DFT results

Within r2SCAN+rVV10, the band of the O-H stretch of hydrogen-bonded OH bonded to Ga and In (the higher in wavenumber of 2 such; one mode per cell) at the reacting site before the step O-SiH2(NEt2)* + H2O → O-SiH2(OH)* + HNEt2 (earlier: SiH2(NEt2)2 binds at O-H and loses NEt2 as HNEt2) on amorphous InGaZnO4 with 6.9 OH/nm² (1.2 nm² cell) (remark: one small patch, and a learned potential made the glass) is found to have an average interatomic distance in the bonds that stretch of 0.981 Å, a Cartesian interatomic force constant along the bond of 41.0 eV/Å² and a HB length (H...O) of 1.84 Å.